Computed values

Q: What does DFT (r2SCAN) give for Sb3As (R-3m) (remark: doubtful: it includes the strain energy of another functional's geometry)?
A: The enthalpy of mixing ΔH$_{mix}$ with respect to pure R$\bar{3}$m antimony and R$\bar{3}$m arsenic is 13.80 meV/atom.

Task: estimate the WC result for rhombohedral As3 Sb1 (R$\bar{3}$m, no. 166) (remark: doubtful: it includes the strain energy of another functional's geometry).
Answer: enthalpy of mixing ΔH$_{mix}$ with respect to pure R$\bar{3}$m antimony and R$\bar{3}$m arsenic 24.52 meV/atom